Computed values

[DFT (r2SCAN)] Ti5NiZn4 (P4/mmm, #123): mean Bader charge (Ti) = 1.05 e, mean Bader charge (Ni) = -1.30 e, mean Bader charge (Zn) = -0.99 e
[DFT (r2SCAN)] BaCN2 (R-3c, #167): mean Bader charge (Ba) = 1.61 e, mean Bader charge (C) = 1.61 e, mean Bader charge (N) = -1.61 e
[r2SCAN+rVV10] Cs2Au2SeS (Amm2, #38): mean Bader charge (Cs) = 0.80 e, mean Bader charge (Au) = -0.11 e, mean Bader charge (Se) = -0.64 e, mean Bader charge (S) = -0.74 e
[r2SCAN+rVV10] C3H13Cl2N3OPt (P-1): mean Bader charge (N) = -1.16 e, mean Bader charge (H) = 0.24 e, mean Bader charge (Pt) = 0.65 e, mean Bader charge (C) = 0.71 e, mean Bader charge (O) = -1.26 e, mean Bader charge (Cl) = -0.58 e
[DFT (r2SCAN)] LaIrAl4 (Pmma, #51): mean Bader charge (La) = 1.29 e, mean Bader charge (Ir) = -5.16 e, mean Bader charge (Al) = 0.97 e
[DFT (r2SCAN)] Cs2U2O7 (C2/m): mean Bader charge (Cs) = 0.90 e, mean Bader charge (U) = 2.99 e, mean Bader charge (O) = -1.11 e
[DFT (r2SCAN)] Ba2HoCu4O8 (Cmmm): mean Bader charge (Ba) = 1.57 e, mean Bader charge (Ho) = 2.20 e, mean Bader charge (Cu) = 1.11 e, mean Bader charge (O) = -1.22 e
[DFT (r2SCAN)] La4Mg (I4/m, #87): mean Bader charge (La) = 0.12 e, mean Bader charge (Mg) = -0.47 e
[DFT (r2SCAN)] Ba2PtRhN2 (Pmmm, #47): mean Bader charge (Ba) = 1.36 e, mean Bader charge (Pt) = -0.10 e, mean Bader charge (Rh) = -0.15 e, mean Bader charge (N) = -1.23 e
[DFT (r2SCAN)] ilmenite-type ZnTiO3 (R-3): mean Bader charge (Zn) = 1.40 e, mean Bader charge (Ti) = 2.31 e, mean Bader charge (O) = -1.24 e
[DFT (r2SCAN)] FrBa2Nb3O10 (P4/mmm): mean Bader charge (Fr) = 0.92 e, mean Bader charge (Ba) = 1.59 e, mean Bader charge (Nb) = 2.81 e, mean Bader charge (O) = -1.25 e
[r2SCAN+U] Cu3MgFe2O8 (R-3m, #166): mean Bader charge (Cu) = 1.35 e, mean Bader charge (Mg) = 1.75 e, mean Bader charge (Fe) = 1.84 e, mean Bader charge (O) = -1.19 e
[DFT (r2SCAN)] Cr2N (P2/c, #13): mean Bader charge (Cr) = 0.80 e, mean Bader charge (N) = -1.59 e
[DFT (r2SCAN)] MnAsSe (Pmn21): mean Bader charge (Mn) = 1.03 e, mean Bader charge (As) = -0.32 e, mean Bader charge (Se) = -0.70 e
[r2SCAN+rVV10] NaCuPuTeSe2 (P21/m, #11): mean Bader charge (Na) = 0.87 e, mean Bader charge (Cu) = 0.21 e, mean Bader charge (Pu) = 1.74 e, mean Bader charge (Te) = -0.59 e, mean Bader charge (Se) = -1.11 e
[r2SCAN+rVV10] La6PtAs2S3 (C2/m, #12): mean Bader charge (La) = 1.62 e, mean Bader charge (Pt) = -1.78 e, mean Bader charge (As) = -1.75 e, mean Bader charge (S) = -1.49 e
[r2SCAN+U] Rb2CuF4 (Cmce, #64): mean Bader charge (Rb) = 0.90 e, mean Bader charge (Cu) = 1.40 e, mean Bader charge (F) = -0.80 e
[r2SCAN+rVV10] La4SnAs2 (I-42d): mean Bader charge (La) = 1.33 e, mean Bader charge (Sn) = -1.80 e, mean Bader charge (As) = -1.77 e
[r2SCAN+rVV10] Cs3Sb (P63/mmc, #194): mean Bader charge (Cs) = 0.63 e, mean Bader charge (Sb) = -1.90 e
[r2SCAN+rVV10] SiSb2 (Pbam): mean Bader charge (Si) = 0.06 e, mean Bader charge (Sb) = -0.03 e
[r2SCAN+rVV10] C7H6N4O2 (P21/c, #14): mean Bader charge (C) = 0.94 e, mean Bader charge (H) = 0.18 e, mean Bader charge (O) = -1.23 e, mean Bader charge (N) = -1.29 e
[DFT (r2SCAN)] ScNi2Al (Fm-3m, #225): mean Bader charge (Sc) = 1.51 e, mean Bader charge (Ni) = -1.38 e, mean Bader charge (Al) = 1.24 e
[r2SCAN+rVV10] K2SeBr6 (Fm-3m, #225): mean Bader charge (K) = 0.88 e, mean Bader charge (Se) = 0.87 e, mean Bader charge (Br) = -0.44 e
[r2SCAN+rVV10] Sr3RhP2 (Pnma, #62): mean Bader charge (Sr) = 1.33 e, mean Bader charge (Rh) = -0.80 e, mean Bader charge (P) = -1.59 e